When Cl_{C} (site 2 of 2) in rhombohedral Ga2Ta5C3 (R-3m) (dopant: Cl, 16.7%) is calculated with r2SCAN, the ⟨d⟩ from the doped site to its 6 NNs is 2.801 angstrom and the change in average atomic volume is 9.780 %. When tetragonal Zn4CdSSe4(100) (I-4m2) (t_film = 6.0 Å) is calculated with LDA, the valence band maximum below the vacuum level is 5.62 eV. We ran r2SCAN on tetragonal Sn3Sb2As(001) (I4/mmm) (t_film = 17.9 Å) (remark: doubtful) and found that its E_vac − EF is 4.34 eV. We ran HSEsol on Ga_{Si} in cubic Re7U4Si6 (Im-3m) (site fraction 1/12) and found that its mean density of states in a window of roughly ±0.4 eV centred on EF is 0.486 states/eV per atom. When Bi_{Se} in tetragonal Zn3S2Se (P-4m2) (site fraction 1/8) is calculated with r2SCAN+D3(BJ) (remark: doubtful), the total spin magnetic moment of the cell is 0.333 Bohr magnetons and the max. atomic spin moment ms is 0.083 Bohr magnetons. When In substituting for Si in Be2SnSiP4 (I-4) (1 in 5) is calculated with r2SCAN, the a-axis lattice constant is 5.289 angstrom, the unit-cell parameter c is 10.60 angstrom, the ⟨d⟩ from the doped site to its 4 NNs is 2.511 angstrom and the change in average atomic volume is 1.650 %. We ran PBEsol+DMFT on FeRh4CuGa2 (P4/mmm) and found that its max. long-lived d moment (PM state) is 2.981 Bohr magnetons and its largest unscreened (instantaneous) d-shell local moment is 3.115 Bohr magnetons. We ran SCAN+rVV10 on an ultrathin sheet of monoclinic Ta2FeS6 (C2/m) (1L nanosheet) (remark: doubtful: it includes the strain energy of another functional's geometry) and found that its E_f is -0.91 eV per atom. When a neutral K vacancy (site 2 of 2) in K3InCl6 (R-3) (30-atom cell, from the pure elements) is calculated with PBEsol, the E_f is 5.38 eV. When SrNiIn (Pnma) is calculated with PBEsol, the cell volume per atom is 22.4 Å³ per atom. We ran HSE06+D3(BJ) on monoclinic MoReTiS3Se3 (Cm) and found that its calculated VBM–CBM gap is 0.00 eV. When cubic Zn2AuTi(110) (F-43m) (t_film = 6.6 Å) is calculated with LDA, the E_vac − EF is 4.69 eV. When a neutral Ba vacancy in BaAgGa3 (I4mm) (25-atom cell) is calculated with rev-vdW-DF2, the mean density of states in a window of roughly ±0.4 eV centred on EF is 0.457 states/eV per atom. When Zr6PtPd (Pm-3) is calculated with OFR2, the mean density of states in a window of roughly ±0.4 eV centred on EF is 1.126 states/eV per atom. We ran PBEsol on a neutral Te vacancy in Cs3TeO4F (P-43m) (36-atom cell, from the pure elements) and found that its E_f is 10.80 eV. When the (001) surface of ScPtGe (Pnma) (14.8 Å film) is calculated with PET-OMat-S (machine-learned potential), the surface formation energy is 1.51 J/m². We ran HSE06 on neutral Se_{Pt} (6-fold site) in trigonal AgPt2Se3 (P-3m1) (36-atom supercell, referenced to the pure elements) (remark: doubtful: it includes the strain energy of another functional's geometry) and found that its E_f is 1.72 eV. When Ag2Cd4Tl2S7Cl (Cm) (close pair) is calculated with r2SCANh, the calculated energy of the lowest unoccupied state relative to the highest occupied state is 0.908 eV. When As_{Pd} in pyrite-type palladium dinitride (dopant: As, 12.5%) is calculated with HSE06 (remark: doubtful: a missing or small moment may come from starting with too little spin, or none), the calculated energy of the lowest unoccupied state relative to the highest occupied state is 0.000 eV. We ran HSE06 on tetragonal ZnPdNbTi(110) (P4mm) (t_film = 7.9 Å) and found that its E_vac − EF is 4.07 eV. We ran r2SCAN+rVV10 on Re_{Hg} in cinnabar (mercuric sulfide) (site fraction 1/12) and found that its a-axis lattice constant is 3.980 angstrom, its unit-cell parameter c is 9.647 angstrom, its ⟨d⟩ from the doped site to its 2 NNs is 2.351 angstrom and its change in average atomic volume is -4.805 %. When trigonal TiNb3C2Ge2 (P3m1) is calculated with SevenNet-l3i5 (machine-learned potential), the elastic constant C44 is 82.30 GPa, the ν_VRH is 0.299, the polycrystalline longitudinal sound velocity is 5.931 km s⁻¹, the transverse elastic wave velocity in the polycrystal is 3.174 km s⁻¹ and the θD from the mean sound velocity is 433.9 K. When neutral Na_{i} in hexagonal Y3NaSiS7 (P6_3) (24 atoms per supercell) is calculated with PBEsol (remark: doubtful), the total spin magnetic moment of the cell is 0.343 Bohr magnetons and the max. atomic spin moment ms is 0.046 Bohr magnetons. When Au substituting for Zn in Cd3ZnO4 (Pmn21) (1 in 4) is calculated with PBEsol, the a-axis lattice constant is 7.187 angstrom, the b is 6.090 angstrom, the unit-cell parameter c is 5.494 angstrom, the ⟨d⟩ from the doped site to its 4 NNs is 2.216 angstrom and the change in average atomic volume is 0.980 %.